one-shot HSE06 on r²SCAN+rVV10 orbitals and geometries run on polar o-phase (Pca21) Hf0.5Zr0.5O2 (011) film with 8 layers of metal ions and vacuum on both sides, unpassivated surfaces, -3% equibiaxial strain, polar direction c, Hf and Zr ordered in alternate layers (remark: this method missed its lab check; it may have no barrier to the lower form; only metastable; the k-mesh can miss a band edge) finished: ionisation potential from the bulk valence band maximum at the positively polarised face = 7.27 eV, bulk-based ionization potential (IP) of the negative polar face = 8.72 eV